At the r²SCAN level, Sc3Ta2WC6 (C2/m, monoclinic) shows a field gradient Vzz (Ta) of -11.5 ×10²¹ V/m², a field gradient's asymmetry (Ta) of 0.00, a quadrupole coupling size (Ta) of 880 MHz, a highest NQR line (Ta) of 189 MHz, a field gradient Vzz (W) of -8.87 ×10²¹ V/m² and a field gradient's asymmetry (W) of 0.03.
At the r²SCAN level, Sc3Ge (P4_2/n, tetragonal) shows a field gradient Vzz (Ge) of -2.31 ×10²¹ V/m², a field gradient's asymmetry (Ge) of 0.35, a quadrupole coupling size (Ge) of 11.0 MHz and a highest NQR line (Ge) of 1.81 MHz.
At the r²SCAN level, ZrPd3 (Pm-3m, cubic) shows a field gradient Vzz (Zr) of 0.00 ×10²¹ V/m², a field gradient Vzz (Pd) of -9.13 ×10²¹ V/m², a field gradient's asymmetry (Pd) of 0.00, a quadrupole coupling size (Pd) of 146 MHz and a highest NQR line (Pd) of 43.7 MHz.
According to r²SCAN, LaAu4Zn2Al (R-3m, rhombohedral) has a field gradient Vzz (La) of 0.66 ×10²¹ V/m², a field gradient's asymmetry (La) of 0.00, a quadrupole coupling size (La) of 3.28 MHz, a highest NQR line (La) of 0.703 MHz, a field gradient Vzz (Zn) of 3.06 ×10²¹ V/m² and a field gradient's asymmetry (Zn) of 0.00.
At the r²SCAN+rVV10 level, AgMn2InSe4 (I-42m, tetragonal) shows a field gradient Vzz (Ag) of 0.53 ×10²¹ V/m², a field gradient's asymmetry (Ag) of 0.00, a field gradient Vzz (Mn) of 1.07 ×10²¹ V/m², a field gradient's asymmetry (Mn) of 0.00, a quadrupole coupling size (Mn) of 8.55 MHz and a highest NQR line (Mn) of 2.56 MHz.
According to r²SCAN, Ca2Cu3 (Immm, orthorhombic) has a field gradient Vzz (Ca) of -1.89 ×10²¹ V/m², a field gradient's asymmetry (Ca) of 0.78, a quadrupole coupling size (Ca) of 1.87 MHz and a highest NQR line (Ca) of 0.374 MHz.
According to r²SCAN, Ni4CuAl3 (P4/mmm, tetragonal) has a field gradient Vzz (Cu) of 0.77 ×10²¹ V/m², a field gradient's asymmetry (Cu) of 0.00, a quadrupole coupling size (Cu) of 4.10 MHz and a highest NQR line (Cu) of 2.05 MHz.
According to r²SCAN, AgCuAsS4 (I-4, tetragonal) has a field gradient Vzz (As) of 0.41 ×10²¹ V/m², a field gradient's asymmetry (As) of 0.00, a quadrupole coupling size (As) of 3.08 MHz, a highest NQR line (As) of 1.54 MHz, a field gradient Vzz (S) of 18.8 ×10²¹ V/m² and a field gradient's asymmetry (S) of 0.33.